Calculated properties

With HSE06+BSE, we obtain for SrAsH (R3m) (+1.5% biaxial strain in the (0001) plane) a median optical excitation energy of 3.864 eV. With SevenNet-0 (machine-learned potential), we obtain for CrTiNbN₃ (I4mm, No. 107) (remark: not the ground state) an elastic stiffness constant C44 of 47.94 GPa, a Poisson's ratio (Voigt–Reuss–Hill average) of 0.362, a speed of sound (longitudinal, polycrystalline) of 7.803 km/s, a transverse elastic wave velocity in the polycrystal of 3.631 km/s and a Debye temperature ΘD from the average sound velocity of 566.1 K. With CAM-B3LYP, we obtain for CdGaSbS (R3m, No. 160) a volume per atom of 27.1 Å³/atom. Calculations on TiNbGa₂As₂ (P4mm, No. 99) with HSE yield a calculated band-gap energy of 0.00 eV. Calculations on HfSiC₂ (P6₃mc, No. 186) with WC yield a volume per atom of 13.1 Å³/atom. Calculations on Li₄OBr₂ (I4/mmm, No. 139) (+2% biaxial strain in the (110) plane) with r²SCAN-L (remark: doubtful) yield a hole effective mass (harmonic mean over directions) of 2.499 m0. With SevenNet-0 (machine-learned potential), we obtain for Hf2ZrSiC4 (P3m1) (P3m1 order with 20% unlike pairs) a volume per atom of 14.4 Å³/atom. With LAK, we obtain for Y₄LuP₅ (I4/m, No. 87) (+3% biaxial strain in the (001) plane) a DOS within ~0.2 eV of EF of 0.035 states/eV per atom.